Relaxed structures from a DFT study of the reaction AlMe3 → AlMe2* + Me* (dissociative adsorption) on bare Cu(100)

They can include metastable forms and reference structures, such as a clean host or a free molecule. Learned potentials proposed many of the starting structures, and made any amorphous part.

A slab (AlC3Cu64H9), relaxed in r2SCAN+rVV10 with the first 32 atoms held:
77
Lattice="10.07 0 0 0 10.07 0 0 0 22.5" pbc="T T F"
Cu 1.259 1.259 6
Cu 3.776 1.259 6
Cu 6.294 1.259 6
Cu 8.811 1.259 6
Cu 1.259 3.776 6
Cu 3.776 3.776 6
Cu 6.294 3.776 6
Cu 8.811 3.776 6
Cu 1.259 6.294 6
Cu 3.776 6.294 6
Cu 6.294 6.294 6
Cu 8.811 6.294 6
Cu 1.259 8.811 6
Cu 3.776 8.811 6
Cu 6.294 8.811 6
Cu 8.811 8.811 6
Cu 0 0 7.78
Cu 2.518 0 7.78
Cu 5.035 0 7.78
Cu 7.552 0 7.78
Cu 0 2.518 7.78
Cu 2.518 2.518 7.78
Cu 5.035 2.518 7.78
Cu 7.552 2.518 7.78
Cu 0 5.035 7.78
Cu 2.518 5.035 7.78
Cu 5.035 5.035 7.78
Cu 7.552 5.035 7.78
Cu 0 7.552 7.78
Cu 2.518 7.552 7.78
Cu 5.035 7.552 7.78
Cu 7.552 7.552 7.78
Cu 1.264 1.259 9.574
Cu 3.789 1.275 9.586
Cu 6.276 1.282 9.594
Cu 8.81 1.253 9.565
Cu 1.258 3.776 9.554
Cu 3.815 3.772 9.623
Cu 6.264 3.776 9.627
Cu 8.809 3.777 9.562
Cu 1.262 6.294 9.573
Cu 3.787 6.279 9.581
Cu 6.278 6.271 9.593
Cu 8.812 6.3 9.566
Cu 1.25 8.81 9.568
Cu 3.766 8.812 9.557
Cu 6.302 8.812 9.555
Cu 8.819 8.81 9.569
Cu 10.068 0.004 11.31
Cu 2.494 2.531 11.31
Cu 7.589 2.52 11.292
Cu 10.068 2.52 11.3
Cu 0.001 5.032 11.3
Cu 2.501 5.02 11.301
Cu 7.585 5.034 11.296
Cu 0 7.549 11.311
Cu 2.517 7.551 11.294
Cu 5.032 7.592 11.281
Cu 7.552 7.556 11.293
Cu 5.032 10.031 11.284
Cu 2.514 10.067 11.293
Cu 7.553 10.066 11.29
Cu 5.039 2.467 11.501
Cu 5.026 5.081 11.474
Al 3.88 3.714 13.273
H 5.653 6.012 13.258
H 6.255 1.965 13.499
C 5.18 2.102 13.646
H 4.71 1.124 13.77
C 4.916 5.387 13.79
H 1.785 2.514 14.237
H 4.164 6.079 14.179
H 1.582 4.261 14.315
C 2.309 3.454 14.434
H 5.127 2.582 14.64
H 5.493 4.979 14.631
H 2.628 3.442 15.483

A slab (AlC3Cu64H9), relaxed in r2SCAN+rVV10 with the first 32 atoms held:
77
Lattice="10.07 0 0 0 10.07 0 0 0 22.5" pbc="T T F"
Cu 1.259 1.259 6
Cu 3.776 1.259 6
Cu 6.294 1.259 6
Cu 8.811 1.259 6
Cu 1.259 3.776 6
Cu 3.776 3.776 6
Cu 6.294 3.776 6
Cu 8.811 3.776 6
Cu 1.259 6.294 6
Cu 3.776 6.294 6
Cu 6.294 6.294 6
Cu 8.811 6.294 6
Cu 1.259 8.811 6
Cu 3.776 8.811 6
Cu 6.294 8.811 6
Cu 8.811 8.811 6
Cu 0 0 7.78
Cu 2.518 0 7.78
Cu 5.035 0 7.78
Cu 7.552 0 7.78
Cu 0 2.518 7.78
Cu 2.518 2.518 7.78
Cu 5.035 2.518 7.78
Cu 7.552 2.518 7.78
Cu 0 5.035 7.78
Cu 2.518 5.035 7.78
Cu 5.035 5.035 7.78
Cu 7.552 5.035 7.78
Cu 0 7.552 7.78
Cu 2.518 7.552 7.78
Cu 5.035 7.552 7.78
Cu 7.552 7.552 7.78
Cu 1.275 1.248 9.584
Cu 3.772 1.22 9.623
Cu 6.28 1.247 9.58
Cu 8.813 1.268 9.558
Cu 1.258 3.772 9.574
Cu 3.774 3.779 9.552
Cu 6.294 3.774 9.572
Cu 8.81 3.784 9.569
Cu 1.252 6.296 9.565
Cu 3.776 6.298 9.563
Cu 6.299 6.293 9.565
Cu 8.81 6.285 9.569
Cu 1.283 8.83 9.595
Cu 3.776 8.842 9.628
Cu 6.271 8.826 9.594
Cu 8.813 8.802 9.555
Cu 7.594 0.001 11.281
Cu 10.031 0.001 11.285
Cu 2.531 2.542 11.31
Cu 5.02 2.535 11.297
Cu 7.549 2.515 11.295
Cu 10.067 2.52 11.293
Cu 0.003 5.036 11.309
Cu 2.518 5.041 11.299
Cu 5.031 5.033 11.3
Cu 7.548 5.035 11.31
Cu 2.518 7.52 11.294
Cu 5.035 7.52 11.296
Cu 7.556 7.552 11.293
Cu 10.066 7.551 11.291
Cu 2.462 0.002 11.502
Cu 5.09 0.009 11.475
Al 3.719 1.16 13.26
H 6.012 9.444 13.259
H 1.079 0.058 13.631
H 2.247 8.782 13.647
C 2.14 9.87 13.636
C 5.372 0.101 13.788
H 6.054 0.848 14.204
H 2.546 3.268 14.24
H 4.295 3.461 14.276
C 3.486 2.739 14.419
H 2.478 0.112 14.642
H 4.943 9.581 14.608
H 3.499 2.429 15.472

A slab (AlC3Cu64H9), relaxed in r2SCAN+rVV10 with the first 32 atoms held:
77
Lattice="10.07 0 0 0 10.07 0 0 0 22.5" pbc="T T F"
Cu 1.259 1.259 6
Cu 3.776 1.259 6
Cu 6.294 1.259 6
Cu 8.811 1.259 6
Cu 1.259 3.776 6
Cu 3.776 3.776 6
Cu 6.294 3.776 6
Cu 8.811 3.776 6
Cu 1.259 6.294 6
Cu 3.776 6.294 6
Cu 6.294 6.294 6
Cu 8.811 6.294 6
Cu 1.259 8.811 6
Cu 3.776 8.811 6
Cu 6.294 8.811 6
Cu 8.811 8.811 6
Cu 0 0 7.78
Cu 2.518 0 7.78
Cu 5.035 0 7.78
Cu 7.552 0 7.78
Cu 0 2.518 7.78
Cu 2.518 2.518 7.78
Cu 5.035 2.518 7.78
Cu 7.552 2.518 7.78
Cu 0 5.035 7.78
Cu 2.518 5.035 7.78
Cu 5.035 5.035 7.78
Cu 7.552 5.035 7.78
Cu 0 7.552 7.78
Cu 2.518 7.552 7.78
Cu 5.035 7.552 7.78
Cu 7.552 7.552 7.78
Cu 1.263 1.259 9.572
Cu 3.788 1.275 9.584
Cu 6.277 1.284 9.594
Cu 8.81 1.254 9.565
Cu 1.257 3.777 9.553
Cu 3.815 3.776 9.623
Cu 6.261 3.777 9.632
Cu 8.809 3.777 9.562
Cu 1.263 6.295 9.573
Cu 3.788 6.277 9.585
Cu 6.277 6.27 9.594
Cu 8.81 6.298 9.565
Cu 1.249 8.812 9.567
Cu 3.765 8.811 9.556
Cu 6.303 8.811 9.554
Cu 8.819 8.811 9.567
Cu 0 0.004 11.31
Cu 2.516 0 11.292
Cu 0 2.52 11.3
Cu 2.495 2.532 11.304
Cu 7.587 2.522 11.296
Cu 0 5.033 11.3
Cu 2.495 5.02 11.305
Cu 7.587 5.032 11.296
Cu 0 7.549 11.31
Cu 2.516 7.553 11.293
Cu 5.032 7.593 11.279
Cu 7.554 7.557 11.289
Cu 5.031 10.03 11.279
Cu 7.554 10.066 11.289
Cu 5.031 2.469 11.494
Cu 5.03 5.083 11.494
H 5.854 1.576 13.29
Al 3.866 3.776 13.279
H 5.852 5.979 13.285
C 4.993 2.11 13.719
C 4.996 5.441 13.717
H 4.279 1.352 14.046
H 4.281 6.196 14.05
H 1.664 2.895 14.318
H 1.664 4.657 14.317
C 2.295 3.776 14.464
H 5.423 2.591 14.609
H 5.433 4.96 14.605
H 2.63 3.777 15.509

A slab (AlC3Cu64H9), relaxed in r2SCAN+rVV10 with the first 32 atoms held:
77
Lattice="10.07 0 0 0 10.07 0 0 0 22.5" pbc="T T F"
Cu 1.259 1.259 6
Cu 3.776 1.259 6
Cu 6.294 1.259 6
Cu 8.811 1.259 6
Cu 1.259 3.776 6
Cu 3.776 3.776 6
Cu 6.294 3.776 6
Cu 8.811 3.776 6
Cu 1.259 6.294 6
Cu 3.776 6.294 6
Cu 6.294 6.294 6
Cu 8.811 6.294 6
Cu 1.259 8.811 6
Cu 3.776 8.811 6
Cu 6.294 8.811 6
Cu 8.811 8.811 6
Cu 0 0 7.78
Cu 2.518 0 7.78
Cu 5.035 0 7.78
Cu 7.552 0 7.78
Cu 0 2.518 7.78
Cu 2.518 2.518 7.78
Cu 5.035 2.518 7.78
Cu 7.552 2.518 7.78
Cu 0 5.035 7.78
Cu 2.518 5.035 7.78
Cu 5.035 5.035 7.78
Cu 7.552 5.035 7.78
Cu 0 7.552 7.78
Cu 2.518 7.552 7.78
Cu 5.035 7.552 7.78
Cu 7.552 7.552 7.78
Cu 1.273 1.272 9.595
Cu 3.754 1.284 9.595
Cu 6.297 1.258 9.558
Cu 8.823 1.258 9.558
Cu 1.278 3.759 9.562
Cu 3.779 3.784 9.613
Cu 6.294 3.785 9.566
Cu 8.786 3.796 9.579
Cu 1.252 6.298 9.55
Cu 3.795 6.27 9.59
Cu 6.295 6.29 9.574
Cu 8.792 6.272 9.603
Cu 1.255 8.813 9.57
Cu 3.774 8.807 9.563
Cu 6.296 8.805 9.562
Cu 8.816 8.809 9.566
Cu 7.549 0.001 11.3
Cu 10.066 0.008 11.304
Cu 5.07 2.491 11.279
Cu 7.574 2.478 11.292
Cu 10.046 2.531 11.311
Cu 0.003 5.023 11.31
Cu 2.497 5.068 11.316
Cu 0.005 7.548 11.302
Cu 2.515 7.544 11.304
Cu 5.027 7.582 11.293
Cu 7.563 7.586 11.297
Cu 2.516 10.037 11.295
Cu 5.041 10.069 11.292
Cu 5.052 5.036 11.423
Cu 7.51 5.029 11.416
Cu 2.521 2.522 11.475
C 6.189 4.969 13.134
Al 1.206 3.822 13.159
H 3.29 1.823 13.328
H 7.263 5.052 13.401
H 5.854 4.036 13.595
H 5.713 5.817 13.635
C 2.598 2.508 13.842
H 9.755 5.484 14.446
H 1.995 1.872 14.499
H 3.232 3.155 14.459
C 0.322 4.639 14.713
H 9.77 3.895 15.221
H 1.069 4.992 15.431
